First-principles data

| Formula | Case | Functional | Ru-Cl separation at the saddle point (bond formed in the reaction) [Å] | Length of the shortest of 3 scissile Ru-Cl bonds in the transition-state geometry [Å] | Length of the longest of 3 scissile Ru-Cl bonds in the transition-state geometry [Å] | Lower bound on the imaginary frequency of the transition state [cm-1] |
|---|---|---|---|---|---|---|
| Ru(0001) bearing 1.0 terrace Cl per nm² | etch step *RuCl + *Cl → RuCl2(g) (the Ru is an adatom, and takes Cl from the terrace), 1.01 nm² surface cell | r2SCAN+rVV10 | 2.98 | 2.42 | 3.03 | 95 |